Simulation summary

## AgZn₅ (space group No. 216)
PBEsol+D3(BJ) results
remark: doubtful: it includes the strain energy of another functional's geometry
ΔE (vs. P6̄2m phase): 83.82 meV per atom